Formula; Space group; Case; Functional; Largest lasting moment of a d shell in the paramagnet [μB]; Largest instantaneous moment of a d shell [μB]; Mass enhancement of the quasiparticles
VAuSe2; R-3m; under 15 GPa; PBEsol+DMFT; 0.274; 1.884; 1.301